Computed values

1. (110) Mn2PdNi surface (space group P4/mmm, No. 123), 6.1 Å slab: vdW-DF-C09 near-Fermi-level density of states (DOS, window half-width ≈ 0.2 eV) 0.628 states/eV per atom, spin polarisation near the Fermi level -23.58 %, maximum spin magnetic moment on a single atom 3.958 Bohr magnetons
2. (11-20) MnCoPb surface (space group P63/mmc, No. 194), 9.0 Å slab: PBE electron work function 4.20 eV